compound; symmetry; system; method; remark; result
BN; F-43m; vacancy of B next to a vacancy of N; HSE06 hybrid DFT; v_N can rearrange into a lower defect; "binding energy of the complex (energy released on pairing) for E_F at the VBM 2.38 eV; binding energy of the complex (energy released on pairing) for E_F at midgap 3.47 eV; binding energy of the complex (energy released on pairing) for neutral defects 5.44 eV"
BaMg4Ge3; P4/mmm; (001) surface, ending in half a plane of Ba over Ge; r2SCAN meta-GGA; -; surface formation energy 0.9 J/m2